Q: What does optB88-vdW//rev-vdW-DF2 give for the reaction SiH(CH3)2* → Si(CH3)2* + H* on W(110) (remark: not checked against measurements)?
A: The Δ_rE for separately adsorbed species is -0.12 eV.

Q: What does HSE06 at r2SCAN's lattice give for C on Si's site next to Mg on Si's site in 4H-SiC [P63mc] (4H polytype, charge 0, C1 but nearly Cs symmetry) (remark: the ground state's spin is unsure)?
A: The shortest C–C bond length at the defect is 1.417 angstrom.